Simulation summary

Compound  Space group  Case  Functional  Result
cuprite (Cu<sub>2</sub>O)  -  Ga dopant on a Cu site  r²SCAN  closest gallium–oxygen distance, charge state +2 1.88 Å; displacement of Ga from the lattice site in charge state +2 0.74 Å; closest gallium–oxygen distance, charge state +1 1.93 Å; displacement of Ga from the lattice site in charge state +1 0.74 Å; closest gallium–oxygen distance, charge state 0 2.03 Å; displacement of Ga from the lattice site in charge state 0 0.73 Å
cubic SrTiO<sub>3</sub>  -  Ga dopant on a Ti site  r²SCAN  closest gallium–oxygen distance, charge state +1 1.85 Å; displacement of Ga from the lattice site in charge state +1 0.23 Å; closest gallium–oxygen distance, charge state -1 1.97 Å; displacement of Ga from the lattice site in charge state -1 0.00 Å
rutile SnO2  P42/mnm  Ga on Sn's site  HSE06  closest gallium–oxygen distance, charge state +1 1.86 Å; displacement of Ga from the lattice site in charge state +1 0.34 Å; closest gallium–oxygen distance, charge state 0 1.91 Å; displacement of Ga from the lattice site in charge state 0 0.18 Å; closest gallium–oxygen distance, charge state -1 2.02 Å; displacement of Ga from the lattice site in charge state -1 0.00 Å
wurtzite ZnO  P63mc  Ga on Zn's site  DD-RSH-CAM  closest gallium–oxygen distance, charge state +1 1.85 Å; displacement of Ga from the lattice site in charge state +1 0.01 Å